PET-OMat-S (machine-learned potential) run on In1 Li5 N2 Te1 (P4/mmm, #123) finished: B_0 = 43 GPa